We ran DFT-HSE06 on a neutral missing Ge atom (v$_{Ge}$) (site 2 of 4) in tin germanide (Sn$_{3}$Ge$_{2}$) (space group C2) (supercell of 30 atoms, under germanium-rich conditions) (remark: doubtful: it includes the strain energy of another functional's geometry) and found that its defect formation energy is 2.17 eV. We ran DFT-PBEsol on a (001) slab of Fe-Rh-Pt compound Fe$_{2}$Rh$_{2}$Pt$_{5}$ (space group Fmmm) (thickness t = 11.5 Å) and found that its D(E) averaged from about 0.2 eV below to about 0.2 eV above E$_{F}$ is 1.206 states/eV per atom, its spin polarization P close to the Fermi level is 1.71 % and its largest local magnetic moment (spin contribution) is 3.214 Bohr magnetons. When a neutral missing Ge atom (v$_{Ge}$) (site 2 of 3) in calcium platinum nickel germanide (Ca$_{2}$Pt$_{3}$NiGe$_{4}$) (space group P$\bar{4}$m2) (periodic cell with 30 atoms) is calculated with DFT-r2SCAN, the D(E) averaged from about 0.4 eV below to about 0.4 eV above E$_{F}$ is 0.523 states/eV per atom. When a (11$\bar{2}$0) slab of Sr$_{3}$SSe$_{2}$ (space group P$\bar{3}$m1) (thickness t = 8.7 Å) is calculated with DFT-PBEsol, the ionization potential (IP) is 4.22 eV. When the Zr-Nb-Pt compound Zr$_{3}$Nb$_{3}$Pt$_{2}$ (space group R32) is calculated with r²SCAN-L, the volume is 18.8 Å^3/atom. We ran DFT-PBEsol on a substitutional Co impurity at the Si site (Co$_{Si}$) in ringwoodite (magnesium orthosilicate) (substituted fraction x = 1/8) and found that its substitution energy is 7.01 eV. When a neutral Cd-on-Pb antisite defect (Cd$_{Pb}$) (site 2 of 4) in lead cadmium tin telluride (Pb$_{4}$Cd$_{2}$SnTe$_{7}$) (space group Cm) (42 atoms per supercell, pure elements as reference) is calculated with PET-MAD-S 1.6 (machine-learned potential), the defect formation energy is 0.28 eV. We ran HSE12s on the Ir-Rh-Pt compound Ir$_{2}$Rh$_{3}$Pt$_{2}$ (space group C2/m) and found that its computed band gap E$_{g}$ is 0.00 eV. We ran DFT-HSE06 on Ba4SO3 (space group Cmce) and found that its volumetric mass density is 5.491 g/cc, its average nearest-neighbor distance is 2.671 Å, its lattice parameter along the a axis is 8.163 Å, its lattice parameter b is 13.29 Å, its lattice parameter c is 7.020 Å and its avg. distance from O to its 6 NNs is 2.848 Å. When I substituting for Se in 1T-VSe2 (space group P-3m1) (1 in 18) is calculated with HSE06+D3(BJ) (remark: doubtful), the net spin magnetic moment per cell is 4.189 Bohr magnetons and the largest local magnetic moment (spin contribution) is 1.635 Bohr magnetons. When a substitutional Sn impurity at the Al site (Sn$_{Al}$) in Ti$_{2}$AlC MAX phase (space group P6$_{3}$/mmc) (with 25% tin) is calculated with HSEsol, the D(E) averaged from about 0.4 eV below to about 0.4 eV above E$_{F}$ is 0.265 states/eV per atom. We ran DFT-PBEsol on a (110) slab of Ti-V-Mo-Co compound TiVMoCo (space group P4mm) (thickness t = 8.5 Å) and found that its computed band gap E$_{g}$ is 0.00 eV.